Simulation summary

Crystal & Functional & Result \\
\hline
Fm-3m Ir(110) on I-42d CuAlS2(110) & r²SCAN+rVV10 & shortest film–substrate distance 2.25 Å; dipole-induced potential shift at the interface 0.398 eV \\
Pm-3m VIr3(100) on Pnma Sb2S3(100) & r²SCAN+rVV10 & shortest film–substrate distance 2.33 Å; dipole-induced potential shift at the interface 0.220 eV \\
P63/mmc V2AlC(0001) on F-43m CdS(111)A & r²SCAN+rVV10 & shortest film–substrate distance 2.31 Å; dipole-induced potential shift at the interface 1.02 eV \\
monoclinic Ir$_4$Si$_5$ (001) on top of hexagonal YCuO$_2$ (10$\bar{1}$0) & r²SCAN+rVV10 & shortest film–substrate distance 1.62 Å; dipole-induced potential shift at the interface 1.47 eV \\
P-62m Pd2Si(11-21) on R-3c Ba3W2O9(11-20) & r²SCAN+rVV10 & shortest film–substrate distance 1.66 Å; dipole-induced potential shift at the interface 2.60 eV \\
cubic Pt (111) on top of orthorhombic BiCuS$_2$ (001) & r²SCAN+rVV10 & shortest film–substrate distance 2.31 Å; dipole-induced potential shift at the interface 0.789 eV \\
P4/nmm AgLaOS(001) on Fd-3m MgAl2O4(100) & r²SCAN+rVV10 & shortest film–substrate distance 2.11 Å \\
tetragonal VNi$_3$ (001) on top of cubic LaAlO$_3$ (100), lattice match 2 & r²SCAN+rVV10 & shortest film–substrate distance 1.92 Å; dipole-induced potential shift at the interface 2.54 eV \\